Calculated properties

## orthorhombic Lu2Ni2Al (Immm)
PBEsol results
remark: not checked against measurements
Fermi surface area summed over both spins: 23.2 Å⁻²
mean Fermi velocity: 4.79 ×10⁵ m/s
density of states at the Fermi level: 0.572 states/(eV atom)

## tetragonal LaCu2Si2 (I4/mmm)
TASK results
remark: not checked against measurements
Fermi surface area summed over both spins: 19.8 Å⁻²
mean Fermi velocity: 8.24 ×10⁵ m/s
density of states at the Fermi level: 0.267 states/(eV atom)

## monoclinic CoGe (C2/m)
TASK results
remark: not checked against measurements
Fermi surface area summed over both spins: 25.6 Å⁻²
mean Fermi velocity: 4.97 ×10⁵ m/s
density of states at the Fermi level: 0.471 states/(eV atom)

## orthorhombic LiRh3 (Imm2)
HSE06 results
remark: not checked against measurements
Fermi surface area summed over both spins: 46.1 Å⁻²
mean Fermi velocity: 7.52 ×10⁵ m/s
density of states at the Fermi level: 0.574 states/(eV atom)